{"formula": "AgAlS2", "sg": "P-4m2", "xc": "r²SCAN", "highest Γ-point phonon frequency of the simulation cell [1/cm]": 468.5}